Computed values

r²SCAN+SOC predicts that a neutral Pt vacancy (site 1 of 4) in Ca2Pt7ZnP3 (I-4m2) (26-atom cell, from the pure elements) (remark: doubtful: it includes the strain energy of another functional's geometry) has a defect formation enthalpy ΔH_f of 1.43 eV.

HSE gives a neutral Co vacancy (9-fold site) in NbCo2Te3 (P21/m) (24-atom cell) a mean density of states in a window of roughly ±0.4 eV centred on E_F of 0.166 states/eV per atom, a spin polarization ratio near the Fermi energy of 0.57 %, a total magnetization of the cell of 9.986 Bohr magnetons and a highest spin moment of any atom of 1.989 Bohr magnetons.

GAM predicts that the (001) facet of intermetallic ScNiAl₂ (Cmcm) (slab thickness = 10.0 Å) (remark: doubtful: it includes the strain energy of another functional's geometry) has a surface energy γ of 2.53 J m⁻².

HSE predicts that intermetallic Ti₄Au₄Al₃In (Imm2) has a calculated VBM–CBM gap of 0.00 eV.